First-principles data

1. monoclinic IrTeCl (P21/m, monoclinic): r2SCAN+D4 crystallographic density D_x 8.16 g/cc
2. cubic SrCaSn (F-43m, cubic): r2SCAN crystallographic density D_x 3.47 g/cc, energy above the convex hull of competing phases 74 meV per atom, cohesive energy 3.11 eV/atom
3. KNiRuO4 (P-1): r2SCAN+U crystallographic density D_x 4.46 g/cc
4. hexagonal ThRu3Si2 (P6/mmm, hexagonal): r2SCAN crystallographic density D_x 10.00 g/cc, energy above the convex hull of competing phases 55 meV per atom, cohesive energy 6.46 eV/atom, DOS at E_F 0.57 per eV per atom
5. tetragonal CsPbSb (P-4m2, tetragonal): r2SCAN+rVV10 crystallographic density D_x 6.16 g/cc, energy above the convex hull of competing phases 23 meV per atom, cohesive energy 2.66 eV/atom
6. tetragonal Hf5Os4Ir (P4/mmm, tetragonal): PBE crystallographic density D_x 17.63 g/cc, energy above the convex hull of competing phases 19 meV per atom, cohesive energy 8.00 eV/atom, DOS at E_F 0.30 per eV per atom
7. triclinic BaAl2SiS6 (P1, triclinic): r2SCAN+rVV10 crystallographic density D_x 3.02 g/cc, energy above the convex hull of competing phases -13 meV per atom, cohesive energy 4.75 eV/atom
8. tetragonal RaZnBi2 (I4/mmm, tetragonal): r2SCAN+rVV10 crystallographic density D_x 8.81 g/cc, energy above the convex hull of competing phases 5 meV per atom, cohesive energy 2.66 eV/atom, DOS at E_F 0.17 per eV per atom